DFT results

## SiGeS4 in Pccm, 1 + 1 superlattice
DFT (LDA) results
theoretical band gap: 1.81 eV